Simulation summary

Calculations on HfAl2 in I41/amd with DFT-r2SCAN yield a bulk resistivity times mean free path along the axis where the product is largest of 37.7 ×10⁻¹⁶ Ω m². Calculations on BaPd2Si2 in No. 15 with DFT-r2SCAN yield a bulk resistivity times mean free path along the axis where the product is largest of 33.3 ×10⁻¹⁶ Ω m². With DFT-r2SCAN, we obtain for Ni4RhCu3 in No. 13 a bulk resistivity times mean free path along the axis where the product is largest of 12.9 ×10⁻¹⁶ Ω m² and a transport spin polarization of 70 %. With r²SCAN+rVV10, we obtain for hexagonal Bi2Ge2Te5 in P-3m1 a bulk resistivity times mean free path along the axis where the product is largest of 506 ×10⁻¹⁶ Ω m². Calculations on Ti3CTe3 in No. 11 with r²SCAN+rVV10 yield a bulk resistivity times mean free path along the axis where the product is largest of 337 ×10⁻¹⁶ Ω m². With DFT-r2SCAN, we obtain for Sr6InAl2 in No. 71 a bulk resistivity times mean free path along the axis where the product is largest of 86.4 ×10⁻¹⁶ Ω m² and a transport spin polarization of 39 %. With DFT-r2SCAN, we obtain for Ir3Pd in No. 139 a bulk resistivity times mean free path along the axis where the product is largest of 8.85 ×10⁻¹⁶ Ω m². Calculations on CaPd4 in I4/m with DFT-r2SCAN yield a bulk resistivity times mean free path along the axis where the product is largest of 26.0 ×10⁻¹⁶ Ω m².